Within LDA, monoclinic In4NSb2As (space group #8) is found to have a near-Fermi-level density of states (DOS, window half-width ≈ 0.4 eV) of 0.159 states/eV per atom.
CsRbCaCl4 (space group I4mm) (+2.4% biaxial strain in the (001) plane, other dimensions held) was studied in r2SCAN, where its average electronic part of the relative permittivity equals 2.354, its n∞ (orientational average) equals 1.534 and its birefringence (ne − no) equals 0.002.
rhombohedral Cd5Be3Se4Te4 (space group #160) was studied in HSEsol, where its calculated E_gap equals 0.95 eV.
Within r2SCAN, orthorhombic TiAgZnGa (space group #47) is found to have a volume per atom of 15.7 A^3/atom.
Within PBEsol, orthorhombic ordered Sn0.375Si0.125Ge0.5 (space group #38) (-0.5% (100) biaxial strain) is found to have a lowest zone-centre optic mode frequency (negative when imaginary) of 37.48 cm-1.
orthorhombic RbLi5O6 (space group #44) was studied in HSE06, where its calculated E_gap equals 4.34 eV.
NaAgS (space group Cmme) was studied in r2SCAN, where its volume per atom equals 24.0 A^3/atom.
Within MACE-MPA-0 (machine-learned potential), cubic ZrNbV4 (space group #216) is found to have a lowest zone-centre optic mode frequency (negative when imaginary) of 121.6 cm-1.